Computed values

Formula; Space group; Case; Theory; Surface energy σ [J/m^2]
CuAg3TeS; P21/m; (001) slab; r²SCAN+rVV10; 0.43
Cr2NbC2; Cmcm; (130) slab; r2SCAN; 1.85